* Na<sub>3</sub>SnSb<sub>3</sub>Te<sub>7</sub> [R3, rhombohedral]: r²SCAN+rVV10 calculated density 5.49 g/cc, E<sub>hull</sub> (compound itself excluded from the hull) -1 meV/atom, crystal binding energy relative to isolated atoms 2.84 eV per atom
* ZrNb<sub>6</sub> [R-3m, rhombohedral]: DFT (r2SCAN) calculated density 8.25 g/cc, E<sub>hull</sub> (compound itself excluded from the hull) 52 meV/atom, crystal binding energy relative to isolated atoms 6.27 eV per atom, density of states at the Fermi level 1.42 per eV per atom
* LuTe<sub>3</sub> [Cmcm, orthorhombic]: DFT (LDA) calculated density 8.40 g/cc, density of states at the Fermi level 0.25 per eV per atom
* ThGeTeO<sub>7</sub> [R3m, rhombohedral], spin-paired calculation: DFT (r2SCAN) calculated density 3.75 g/cc, crystal binding energy relative to isolated atoms 5.18 eV per atom